Simulation summary

## (100) Ca$_2$LaIr surface (space group Pnma), 7.5-Å-thick slab
PBEsol results
density of states within about 0.2 eV of the Fermi level: 0.927 states/eV per atom

## BaBi$_2$F$_{12}$ (space group P$\bar{1}$)
HSE06+D3(BJ) results
remark: doubtful: it includes the strain energy of another functional's geometry
formation energy: -2.36 eV per atom

## LiAg3Bi4Zr2O8Se4 (space group C222)
r2SCAN results
electron effective mass: 0.23 electron masses

## (11$\bar{2}$0) ordered Ba$_{0.5}$Sr$_{0.5}$F surface (space group R$\bar{3}$m), 8.8-Å-thick slab
r²SCAN+SOC results
work function: 2.22 eV

## Rh$_5$PtAl$_6$ (space group C2/m), Cd-for-Al substitution (Cd$_\text{Al}$) (next to 6 Al, 2 Pt and 6 Rh), 1 of 18 replaced
r2SCAN results
lattice constant a: 4.174 Å
lattice constant b: 12.52 Å
lattice constant c: 6.240 Å
mean distance from the doped site to its 14 nearest neighbours: 2.829 Å
change in volume per atom: 1.247 %

## (100) Ca$_2$In$_3$ surface (space group Fdd2), 8.1-Å-thick slab
HSE06 results
density of states within about 0.2 eV of the Fermi level: 0.444 states/eV per atom

## ordered Hf$_{0.5}$Zr$_{0.5}$Zn$_2$ (space group F$\bar{4}$3m), Ga-for-Zn substitution (Ga$_\text{Zn}$), 1 of 16 replaced
HSE06 results
density of states within about 0.4 eV of the Fermi level: 0.808 states/eV per atom

## WTi2VO8 (space group Cmmm)
PBEsol results
remark: not the ground state; without LO-TO splitting
highest zone-center phonon: 738 cm⁻¹

## (100) TaMo surface (space group C2/m), 11.9-Å-thick slab
LDA results
work function: 3.77 eV

## Ir3S8 (space group R-3), As substituting for S (3-fold site), 1 in 24
HISS results
remark: doubtful: the cell isn't fully relaxed
density of states within about 0.4 eV of the Fermi level: 0.013 states/eV per atom

## La$_2$CoAlO$_6$ (space group R$\bar{3}$)
r2SCAN results
formation energy: -3.09 eV per atom

## CdZn$_2$Se$_2$Te (space group Cm)
DSH results
calculated widest gap near the Fermi level: 2.251 eV
calculated gap between filled and empty levels: 2.251 eV

## A15 Ti$_3$Ir (space group Pm$\bar{3}$n), Au-for-Ir substitution (Au$_\text{Ir}$), 1 of 8 replaced
N12 results
substitution energy: 0.97 eV

## 4H-AgI, two-dimensional (2D) nanosheet, layer count 2
r²SCAN+D3(BJ) results
cleavage energy: 0.25 J/m²

## CsRbAuP (space group Ama2)
r2SCAN results
volume: 33.4 Å³ per atom

## Cs$_2$TlMnCl$_6$ (space group Fm$\bar{3}$m)
PBEsol results
remark: without LO-TO splitting
highest zone-center phonon: 251 cm⁻¹

## AuSb$_2$S$_2$ (space group P$\bar{1}$)
HSE12s results
density of states within about 0.4 eV of the Fermi level: 0.186 states/eV per atom

## ScBiS$_2$ (space group P1), neutral S vacancy (V$_\text{S}$) (site 4 of 4), pure-element reservoirs, 32-atom supercell
r²SCAN+SOC results
remark: doubtful: it includes the strain energy of another functional's geometry
formation energy: 2.48 eV

## Sr$_4$PdZn$_3$ (space group Pmm2), neutral Sr vacancy (V$_\text{Sr}$) (next to 2 Pd and 4 Zn), pure-element reservoirs, 32-atom supercell
r2SCAN results
formation energy: 1.82 eV

## Mg$_3$Y$_3$Au$_2$Al (space group P31m), Ca-for-Mg substitution (Ca$_\text{Mg}$), 1 of 9 replaced
LDA results
density of states within about 0.4 eV of the Fermi level: 0.661 states/eV per atom

## Nb$_2$Co, (101) slab, roughly 10 Å in thickness, outermost Co sites occupied by Ni
BLYP results
density of states within about 0.2 eV of the Fermi level: 1.203 states/eV per atom

## (110) Cs$_2$KRhCl$_6$ surface (space group Fm$\bar{3}$m), 11.2-Å-thick slab
SG4 results
ionization energy: 5.19 eV

## (110) HfTa$_5$Mo$_4$ surface (space group P4/mmm), 6.8-Å-thick slab
PBEsol results
density of states within about 0.2 eV of the Fermi level: 1.023 states/eV per atom

## RbLiSnF$_6$ (space group P312)
r²SCAN+SOC results
remark: doubtful: it includes the strain energy of another functional's geometry
formation energy: -2.97 eV per atom